Formula & Space group & Theory & net magnetic moment μ [Bohr magnetons per atom] \\
\hline
AlAm$_{3}$O$_{5}$ & #140 & DFT (r2SCAN) & 2.2 \\
Nb$_{3}$PdTi$_{6}$ & #11 & DFT (r2SCAN) & 0.0 \\
CuMnSrTe$_{3}$ & #63 & r2SCAN+rVV10 & 0.7 \\
FeV$_{5}$W$_{2}$ & #139 & DFT (r2SCAN) & 0.0 \\
FeLa$_{4}$O$_{8}$ & #65 & r2SCAN+U & 0.0 \\
Cl$_{8}$Fe$_{2}$Mg & #12 & r2SCAN+U+rVV10 & 0.0 \\
CuFe$_{4}$O$_{20}$Sr$_{10}$ & #87 & r2SCAN+U & 0.4 \\
In$_{5}$Ti$_{2}$Zr$_{5}$ & #12 & DFT (r2SCAN) & 0.0 \\
AuSb$_{2}$Sc$_{5}$ & #55 & DFT (r2SCAN) & 0.2 \\
Ag$_{2}$InY$_{6}$ & #71 & DFT (r2SCAN) & 0.0 \\
Tl2SrFeBr6 & P-1 & r2SCAN+U+rVV10 & 0.0 \\
CaMgSc$_{2}$ & #99 & DFT (r2SCAN) & 0.3 \\